S2MoO9 (space group P4/mmm) by DFT-PBEsol → lowest optical phonon frequency at Γ (imaginary shown as negative) -539.9 1/cm
rhombohedral ordered Mg0.5Zn0.5Se (space group R-3m), P = 1 GPa by DFT-PBE → lowest optical phonon frequency at Γ (imaginary shown as negative) 47.85 1/cm